First-principles data

formula & space group & case & method & mean interatomic distance between yttrium and its 6 nearest neighbouring atoms [Å] \\
\hline
La2Y2SbBi3 & Pmm2 & superlattice with a 2 + 2 repeat & DFT-PBE & 3.195 \\